Calculations on the gas-phase electron-impact dissociative ionization ClO<sub>3</sub>F + e⁻ → ClO<sub>2</sub>F⁺ (weakly bound complex) + O + 2e⁻ with CCSD(T)//ωB97X-D3(BJ) (remark: not checked against measurements) yield a thermochemical threshold at 0 K of 14.45 eV. With CCSD(T)//ωB97X-D3(BJ), we obtain for the polar dissociation of an isolated NbFCl molecule to NbCl⁺ and F⁻ by electron impact (remark: not checked against measurements) a thermochemical threshold at 0 K of 10.37 eV. With B2GP-PLYP-D3(BJ)//ωB97X-D3(BJ), we obtain for the gas-phase dissociative ionization e⁻ + Ru(CO)4(thf) → Ru(CO)4⁺ + THF + 2 e⁻ (thf: tetrahydrofuran) (remark: not checked against measurements) a thermochemical threshold at 0 K of 8.50 eV. Calculations on the dissociative attachment of a free electron to CCl<sub>2</sub>BrI (gas phase, products CCl<sub>2</sub>I⁻ and Br) with CCSD(T)//ωB97X-D3(BJ) (remark: not checked against measurements) yield a thermochemical threshold at 0 K of -0.01 eV.